crystal & symmetry & system & theory & remark & result \\
\hline
GaAs & F-43m & Sn on Ga's site at the As core of the 90° Shockley partial, Burgers vector 1/6⟨112⟩, line along ⟨110⟩, glide plane (111), core structure: glide set, with the double-period reconstruction, one defect per 16.0 Å of line & HSE06 on r2SCAN geometries & the same calculation in r2SCAN missed its lab check in Si; includes the potential of a charged line, which depends on the cell & Eb to the dislocation (Eb > 0 attractive), EF at midgap, q_core = -1, q_bulk = +1 -0.08 eV; defect–dislocation binding energy for q = +1, positive for attraction -0.12 eV \\
carborundum & P6₃mc & Li_i at the C-terminated core of the 30° Shockley partial of a basal-plane dislocation, 4H polytype, Burgers vector 1/3⟨1-100⟩, line along ⟨11-20⟩, glide plane (0001), core structure: glide set, with its core atoms paired along the line, one defect per 12.3 Å of line & r2SCAN & this method missed its lab check in Si & defect–dislocation binding energy for q = +1, positive for attraction 0.54 eV \\